DFT results

Compound  Symmetry  System  Theory  Remark  Surface energy σ [J/m²]
tetragonal AlSb (100)  I-4m2, tetragonal  thickness t = 10.9 Å  r²SCAN  doubtful: it includes the strain energy of another functional's geometry  0.5
AlTaO4  I41md  (110) surface, 4.6 Å film  SevenNet-l3i5 (machine-learned potential)  -  1.0
rocksalt GeC (001)  Fm-3m, cubic  thickness t = 6.5 Å  PET-OMat-S (machine-learned potential)  -  0.7
Pb2ZrTiO6  Amm2  (010) surface, 16.0 Å film  LDA  doubtful: it includes the strain energy of another functional's geometry  1.1
AgSe  F-43m  (110) surface, 10.5 Å film  PBE  -  0.2
tetragonal CsTlClI (110)  P4mm, tetragonal  thickness t = 13.7 Å  PBEsol  -  0.1
cubic GaTa₄Se₈ (001)  F-43m, cubic  thickness t = 5.2 Å  PBEsol  -  0.5
chalcopyrite MgSiAs₂ (110)  -  thickness t = 4.2 Å  SevenNet-l3i5+D3(BJ) (machine-learned potential)  -  0.8
rhombohedral NbSiC₂ (11-20)  R3m, rhombohedral  thickness t = 8.0 Å  PBE  doubtful: it includes the strain energy of another functional's geometry  1.7
tetragonal SnBi (100)  I-4m2, tetragonal  thickness t = 18.6 Å  PBE  -  0.2
rock-salt ZnO  Fm-3m  (001) surface, 10.7 Å film  LDA  doubtful: it includes the strain energy of another functional's geometry  1.0
monoclinic NiBi₂ (001)  C2/m, monoclinic  thickness t = 16.4 Å  PBE  -  0.3